Simulation summary

TASK run on an As vacancy with added 2 H near the interface of Al2O3 on Ga-terminated GaAs(001), 1.7 Å into the GaAs from interface 1, the upper cation-terminated (001) face of GaAs against Al2O3 (remark: one site in one model; a metastable level in HSE06; the passivant doesn't stay bonded at the defect; the defect moves or rebonds away from this site; includes a wider rearrangement of the stack; its depth differs with its charge; the same calculation in HSE06 missed its lab check) finished: E(+3/+2) − E_V, with E_V of GaAs = 0.62 eV
HISS run on oxygen vacancy near the HfO₂/GaAs(110) interface, a-HfO₂, 3.2 Å from interface 1 = upper GaAs(110) surface in contact with HfO₂, 4×Hf coordination (remark: one site in one model; a lower structure may be missing; the same calculation in HSE06 missed its lab check) finished: E(+2/+1) − E_V, with E_V of GaAs = 0.49 eV